{"compound": "yttrium scandium aluminum nitride (YScAlN3)", "space_group": "P3m1", "system": "under uniaxial strain of +2.4% in the [1-100] direction, other dimensions fixed", "method": "PET-OMAD-S (machine-learned potential)", "lowest Γ-point phonon frequency excluding acoustic modes (imaginary reported as negative) [cm⁻¹]": 132.5}
{"compound": "ordered MoGe0.75Sn0.25", "space_group": "R3m", "method": "PET-MAD-S 1.6 (machine-learned potential)", "lowest Γ-point phonon frequency excluding acoustic modes (imaginary reported as negative) [cm⁻¹]": 73.94}
{"compound": "Na2Pt", "space_group": "P63/mmc", "method": "GGA-PBE", "lowest Γ-point phonon frequency excluding acoustic modes (imaginary reported as negative) [cm⁻¹]": -31.52}
{"compound": "Pt2NCl", "space_group": "P-4m2", "method": "PET-OMAD-S (machine-learned potential)", "lowest Γ-point phonon frequency excluding acoustic modes (imaginary reported as negative) [cm⁻¹]": 104.8}
{"compound": "InGa3AlP5", "space_group": "R3m", "method": "r²SCAN", "lowest Γ-point phonon frequency excluding acoustic modes (imaginary reported as negative) [cm⁻¹]": 49.83, "average high-frequency dielectric constant": 8.991, "n_avg (long-wavelength limit, mean over directions)": 2.998}
{"compound": "orthorhombic RuB2", "method": "GGA-PBE", "lowest Γ-point phonon frequency excluding acoustic modes (imaginary reported as negative) [cm⁻¹]": 132.1}
{"compound": "SnSi5C6", "space_group": "P3m1", "system": "at 3 GPa", "method": "GFN1-xTB (tight binding)", "lowest Γ-point phonon frequency excluding acoustic modes (imaginary reported as negative) [cm⁻¹]": 79.51}
{"compound": "ZrSiS", "space_group": "P4/nmm", "system": "(001) in-plane biaxial strain of -1.2%", "method": "MACE-MPA-0+D3(BJ) (machine-learned potential)", "lowest Γ-point phonon frequency excluding acoustic modes (imaginary reported as negative) [cm⁻¹]": 146.9}
{"compound": "ordered Si0.5Ge0.5", "space_group": "Pmm2", "system": "(001) in-plane biaxial strain of +2.4%", "method": "Tersoff (force field)", "lowest Γ-point phonon frequency excluding acoustic modes (imaginary reported as negative) [cm⁻¹]": 124.7}
{"compound": "ordered In0.5Al0.5O", "space_group": "R-3m", "method": "SevenNet-l3i5 (machine-learned potential)", "lowest Γ-point phonon frequency excluding acoustic modes (imaginary reported as negative) [cm⁻¹]": -70.57}
{"compound": "CuPt-ordered In0.5Ga0.5As", "space_group": "R3m", "system": "(0001) plane strained biaxially by +3.6%, remaining dimensions unchanged", "method": "PET-OMat-S (machine-learned potential)", "lowest Γ-point phonon frequency excluding acoustic modes (imaginary reported as negative) [cm⁻¹]": 47.34}
{"compound": "ordered InP0.2As0.8", "space_group": "R3m", "method": "PET-MAD-S 1.6 (machine-learned potential)", "lowest Γ-point phonon frequency excluding acoustic modes (imaginary reported as negative) [cm⁻¹]": 31.16}
{"compound": "CdZnSe2", "space_group": "R3m", "method": "Stillinger-Weber (force field)", "lowest Γ-point phonon frequency excluding acoustic modes (imaginary reported as negative) [cm⁻¹]": 73.71}
{"compound": "potassium sodium selenide (K5NaSe3)", "space_group": "P-62m", "method": "GGA-PBEsol", "lowest Γ-point phonon frequency excluding acoustic modes (imaginary reported as negative) [cm⁻¹]": -33.78}
{"compound": "ruthenium arsenide (RuAs2)", "space_group": "Pnnm", "system": "cell parameters taken from RuP2", "method": "GGA-PBEsol", "lowest Γ-point phonon frequency excluding acoustic modes (imaginary reported as negative) [cm⁻¹]": 135.2}
{"compound": "Mn2IrCo intermetallic", "space_group": "C2/m", "method": "PET-OMat-S (machine-learned potential)", "remark": "not the ground state", "lowest Γ-point phonon frequency excluding acoustic modes (imaginary reported as negative) [cm⁻¹]": 125.1}